Compound; Symmetry; Case; Theory; Remark; Result
B3 Ga2 N5; Cm; Zn substitutional on Ga (site 1 of 2), 1 in 6; vdW-DF-cx; doubtful; "net spin magnetization integrated over the cell 0.332 μ_B; highest spin magnetic moment among all atomic sites 0.069 μ_B"
Ti5Ge3N; P63/mcm; -; r²SCAN; -; "lattice constant a 7.495 Å; unit-cell parameter c 5.241 Å"
Co4 V1 Zr1; F-43m; -; PBEsol+DMFT; -; "max. long-lived d moment (PM state) 1.226 μ_B; largest equal-time local magnetic moment of any d shell 2.293 μ_B"
Ca2 Ge3 Mg1 Pt4; C222; neutral Pt vacancy (site 2 of 3), 30-atom cell; GGA-PBEsol; -; DOS within ~0.4 eV of EF 0.470 states/eV per atom
Co1 Pt3 Si4 Zr2; P-4m2; neutral Zr vacancy, 40-atom cell; r²SCAN; doubtful; net spin magnetization integrated over the cell 0.045 μ_B
Cu4 Hf1 Zn1; F-43m; neutral Hf vacancy, 24-atom cell; r2SCAN+SOC; -; DOS within ~0.4 eV of EF 0.426 states/eV per atom
Ca2CuGa3Al4; P-4m2; neutral Ga vacancy (5-fold site), 30-atom cell, from the pure elements; N12; doubtful: it includes the strain energy of another functional's geometry; energy of formation 1.66 eV
As2 In5 Sb3; R-3m; -; GGA-PBEsol; without LO-TO splitting; ω_max(Γ) 126 cm-1
Ti5In; Amm2; -; GGA-PBEsol; -; lowest Γ-point phonon frequency excluding acoustic modes (imaginary reported as negative) 45.19 cm-1
Au2 Sn1; I4/mmm; (101) facet, 6.8 Å film; r2SCAN+SOC; doubtful: it includes the strain energy of another functional's geometry; surface energy per unit area 0.39 J/m^2
trinickel boride; I-4; (110) facet, 11.8 Å film; r²SCAN; -; work function 4.99 eV
Cs1 Cu1 S4; P212121; Sb substitutional on S (next to 1 Cu and 1 S), 1 in 32; DD-r2SCANH; doubtful; calculated largest Eg near the Fermi energy 1.868 eV
Hg3BiI3; Pm; -; r²SCAN; -; mean nearest-neighbour (NN) distance of mercury for a coordination number of 2 2.819 Å
Re1 S4 W1; Pmmn; nanosheet, 2 layers; HSE06; doubtful; work function 4.35 eV
Hf1 Re3 S4 Te4; R3m; neutral Te-on-Re antisite defect, 24-atom cell, from the pure elements; r²SCAN; -; energy of formation 3.67 eV
Sb5 Sc1 Se6 Te3; Cm; -; PET-OMAD-S+D3(BJ) (machine-learned potential); -; lowest Γ-point phonon frequency excluding acoustic modes (imaginary reported as negative) 46.31 cm-1